At the r2SCAN level, Lu2Rh3Al9 (Cmcm) shows an incompressibility of 132 GPa.
According to r2SCAN, raspite (lead tungsten oxide) (No. 14) has an incompressibility of 59 GPa. When PbWO4 (scheelite, I41/a) is measured, the bulk modulus is 64 GPa (298 K, isothermal, K' fixed at 4, high-pressure X-ray diffraction).
According to PBEsol, Sc₂InC MAX phase has an incompressibility of 90 GPa.
According to r2SCAN, Nb5MoGa2 (P-4m2) has an incompressibility of 182 GPa.